[r²SCAN ΔSCF] amorphous InGaZnO4, O atom (neighbours Ga at 1.84 Å (which has 4 O), Zn at 1.86 Å (4 O), In at 2.21 Å (6 O); 2.34 Å from the defect) at an O vacancy holding one H (charge +1; as H on metal; the missing O was bonded to 1 In and 2 Ga; nearest metals Ga at 1.9 Å, Ga at 2.1 Å, In at 2.3 Å, Zn at 2.8 Å and Zn at 3.1 Å) (remark: not checked against measurements; a learned potential made the glass; includes a lasting rearrangement of the glass; without the cell's charged background, about 0.2 eV higher per unit of positive charge): core-level O 1s binding-energy shift (relative to its element's mean in the defect-free film) = -0.04 eV